Task: estimate the r2SCAN+rVV10 result for a shorted Hf0.5Zr0.5O2-based FeCAP (Pca21 phase, (111) orientation) with Rh(111) electrodes (6 cation planes thick, ordered alloy, fcc Rh strained to fit the film, abrupt single-domain model, polarization counted from cubic fluorite, with 1/2 O added for each outermost cation at its top interface, polarized toward the top interface, planes counted from the interface that the polarization points away from) (remark: not checked against measurements).
Answer: DOS at the Fermi level in cation layer 1 0.043 per eV per cation, DOS at the Fermi level in cation layer 2 0.0027 per eV per cation, DOS at the Fermi level in cation layer 3 0.00012 per eV per cation, DOS at the Fermi level in cation layer 4 9.5e-05 per eV per cation, DOS at the Fermi level in cation layer 5 0.0017 per eV per cation and DOS at the Fermi level in cation layer 6 0.031 per eV per cation

Q: What does r2SCAN+rVV10 give for a short-circuited IrO2(100)/Hf0.5Zr0.5O2(001)/IrO2(100) capacitor with a polar Pca2_1 film and O-terminated electrodes (8 cation planes thick, ordered alloy, rutile IrO2 strained to fit the film, abrupt single-domain model, polarization counted from cubic fluorite, with 1 O removed for each outermost cation at its top interface, polarized toward the top interface, planes counted from the interface that the polarization points away from) (remark: not checked against measurements; some inner layers became tetragonal or distorted; an electrode reconstructed)?
A: The DOS at the Fermi level in cation layer 1 is 0.046 per eV per cation, the DOS at the Fermi level in cation layer 2 is 0.0029 per eV per cation, the DOS at the Fermi level in cation layer 3 is 0.00032 per eV per cation, the DOS at the Fermi level in cation layer 4 is 2.4e-05 per eV per cation, the DOS at the Fermi level in cation layer 5 is 2e-05 per eV per cation and the DOS at the Fermi level in cation layer 6 is 0.00026 per eV per cation.

Q: What does r2SCAN+rVV10 give for the short-circuited Ru/wz-Al0.67Sc0.33N/Ru heterostructure with all layers (0001)-oriented (10 cation planes thick, ordered alloy with zigzag chains of the rarer cation, hcp Ru strained to fit the film, abrupt single-domain model, planes counted from the interface that the polarization points away from) (remark: not checked against measurements)?
A: The DOS at the Fermi level in cation layer 1 is 0.027 per eV per cation, the DOS at the Fermi level in cation layer 2 is 0.0027 per eV per cation, the DOS at the Fermi level in cation layer 3 is 0.00035 per eV per cation, the DOS at the Fermi level in cation layer 4 is 4.8e-05 per eV per cation, the DOS at the Fermi level in cation layer 5 is 1.5e-05 per eV per cation and the DOS at the Fermi level in cation layer 6 is 3.5e-05 per eV per cation.

Task: estimate the r2SCAN+rVV10 result for a hexagonal wurtzite Al0.67Sc0.33N(0001) slab between the Ti-terminated (111) surfaces of two TiN electrodes shorted together (8 cation planes thick, ordered alloy with zigzag chains of the rarer cation, rock-salt TiN strained to fit the film, single domain, with 1/3 O added for each outermost cation at its top interface, polarized toward the top interface, planes counted from the interface that the polarization points away from) (remark: not checked against measurements; the electrode is strained by up to 5.6%).
Answer: DOS at the Fermi level in cation layer 1 0.060 per eV per cation, DOS at the Fermi level in cation layer 2 0.0072 per eV per cation, DOS at the Fermi level in cation layer 3 0.00078 per eV per cation, DOS at the Fermi level in cation layer 4 0.00010 per eV per cation, DOS at the Fermi level in cation layer 5 0.00013 per eV per cation and DOS at the Fermi level in cation layer 6 0.00078 per eV per cation